First-principles data

compound & case & method & remark & solution energy (taking up corundum and giving off monoclinic HfO2) [eV per Al] \\
\hline
unsupported 6-cation-layer HfO$_2$ (101) slab cleaved from the tetragonal P42/nmc phase & indexed on a 3.6 × 3.6 × 5.2 Å cell, bare, doped with 2 Al for Hf and 1 O vacancy per 45 Å² cell, dopants in the outermost cation layer & one-shot HSE06 on r²SCAN+rVV10 orbitals and geometries & not checked against measurements; the doped film is only metastable & 0.345 \\